{"formula": "ScTiNi4", "sg": "F-43m, cubic", "xc": "r²SCAN", "average volume per atom [A^3/atom]": 12.8}
{"formula": "W2Mo", "sg": "Fmmm, orthorhombic", "xc": "PET-OMat-S (machine-learned potential)", "enthalpy of formation [eV per atom]": -0.01}
{"formula": "In4NAs3", "sg": "P3m1, trigonal", "case": "pressure: 3 GPa", "xc": "r²SCAN", "average volume per atom [A^3/atom]": 24.0}
{"formula": "Hg2SeTe", "sg": "R3m, rhombohedral", "case": "under biaxial strain of +4.5% in the (11-20) plane, other dimensions fixed", "xc": "GGA-PBEsol", "lowest Γ-point phonon frequency excluding acoustic modes (imaginary reported as negative) [1/cm]": 20.34}
{"formula": "Cs2WO2F4", "sg": "C2/m, monoclinic", "xc": "SCAN+rVV10", "enthalpy of formation [eV per atom]": -2.78}
{"formula": "RbNa2Sc3Se6", "sg": "Cm, monoclinic", "xc": "DFT-LDA", "average volume per atom [A^3/atom]": 23.5}
{"formula": "Ba2TiSnO6", "sg": "Fm-3m, cubic", "case": "pressure: 6 GPa", "xc": "r²SCAN", "remark": "without LO-TO splitting", "ω_max(Γ) [1/cm]": 798}
{"formula": "SrTaN2", "sg": "R-3m, rhombohedral", "xc": "HSEsol+SOC", "DOS within ~0.2 eV of EF [states/eV per atom]": 0.277, "mean magnitude of the group velocity on the Fermi surface [10⁵ m/s]": 6.775}